Computed values

formula, system, functional, remark, distance between Ni and the closest atom [angstrom]
"an extra Ni atom in amorphous SiO2 of ordinary density, built by bond switching", "charge +2, mean over cells' lowest sites", r2SCAN, this method missed its lab check; the glass is a bond-switching model, 2.00